| compound | theory | remark | interfacial work of separation [J m⁻²] |
|---|---|---|---|
| Σ21 (541)[-111] symmetric tilt grain boundary in CsCl-type NiAl | RPBE | not checked against measurements | 2.13 |
| Σ59(553)[11̄0] symmetric tilt GB in fcc Au | RPBE | not checked against measurements | 0.82 |
| Σ15 (5-12)[11-2] symmetric tilt grain boundary in L12 Al3Sc | r2SCAN meta-GGA | not checked against measurements | 2.15 |
| Σ7 (21-30)[0001] symmetric tilt grain boundary in hcp Hf | r2SCAN meta-GGA | not checked against measurements; the work of separation may be too high; may not be converged; may depend on the cell's size | 3.47 |
| the Σ3 (110)/(114)[1-10] asymmetric tilt grain boundary in rock-salt HfN | r2SCAN meta-GGA | not checked against measurements; a lower structure may exist; the cut leaves faces that lie above the crystal's plain ones | 4.24 |
| Σ75 (7-51)[11-2] symmetric tilt grain boundary in fcc Ag | DFT (PBEsol) | not checked against measurements; a lower structure may exist | 1.95 |
| fcc Al Σ13(320)[001] STGB | r2SCAN meta-GGA | not checked against measurements | 1.71 |
| Σ51 (551)[1-10] symmetric tilt grain boundary in rock-salt ZrN | DFT (PBEsol) | not checked against measurements | 3.77 |